First-principles data

CsFeAsF6 (space group C2, no. 5) / r2SCAN+U / shortest As–F bond length 1.81 angstrom / shortest Fe–F bond length 1.92 angstrom / shortest Cs–F bond length 2.95 angstrom
Cs3KNa2As2 (space group P3m1, no. 156) / r2SCAN+rVV10 / shortest Na–As bond length 3.11 angstrom / shortest K–Na bond length 3.53 angstrom / shortest Cs–Na bond length 3.65 angstrom / shortest Cs–As bond length 3.66 angstrom
Co2Zn (space group P-3m1) / r2SCAN / NN Co–Co separation 2.42 angstrom / NN Zn–Zn separation 2.54 angstrom
MgCoSi2O6 (space group C2/c, no. 15) / r2SCAN+U / shortest Si–O bond length 1.59 angstrom / shortest Mg–O bond length 2.00 angstrom / shortest Co–O bond length 2.07 angstrom